Calculated properties

formula; symmetry; system; method; remark; result
MgGa2; I4/mmm; (110) surface, 6.4 Å film; GAM; -; specific surface energy 0.71 J m⁻²
orthorhombic CoVO4(100); Cmcm; 8.1 Å film; DFT-PBEsol; doubtful; total magnetic moment per atom 0.19 μ_B/atom
tetragonal CoPd8; I4/mmm; neutral B interstitial defect, 27-atom cell, Pd-rich; PET-OMat-S (machine-learned potential); -; energy of formation -0.77 eV
tetragonal BaLaTi2O5; P4/mmm; neutral Ti antisite on the La site, 36-atom cell; DFT (r2SCAN); -; "average nearest-neighbor outward relaxation at the defect site -0.006 Å; maximum host-atom displacement 0.110 Å"
hexagonal Ti6CuSe2; P-62m; -; SG4; -; ΔHf -0.64 eV per atom
Ba3FeO4; R-3c; neutral O vacancy (next to 1 Fe), 32-atom cell, from the pure elements; hybrid DFT (HSE06); -; energy of formation 5.48 eV
monoclinic Ca2Pd2Bi(010); C2/c; 11.3 Å film; vdW-DF; -; workfunction 3.19 eV
tetragonal RbMnSe2; I-4m2; -; DFT-PBEsol; -; "near-Fermi-level density of states (DOS, window half-width ≈ 0.2 eV) 0.451 states/eV per atom; average Fermi velocity 3.197 10⁵ m/s; spin polarization near the Fermi level 99.98 %; maximum local spin moment 3.651 μB"